When CrNb$_3$B$_7$ (113) (Cmcm, #63) (outermost layer B, subsurface NbCrB$_4$) is calculated with DFT-r2SCAN, the surface energy γ is 2.35 J/m².